Calculated properties

Task: estimate the r2SCAN+rVV10 shifted to the HSE06 gap result for Pb5I2F8 (space group R3m).
Answer: refractive index at long wavelengths 2.12, electronic permittivity 4.51, refractive index at 589 nm 2.20, birefringence at long wavelengths 0.093, birefringence at 589 nm 0.107 and Abbe number 20

Q: What does r2SCAN+rVV10 give for La2C (space group R-3m)?
A: The mean Bader basin volume (La) is 32.6 Å³ and the mean Bader basin volume (C) is 17.7 Å³.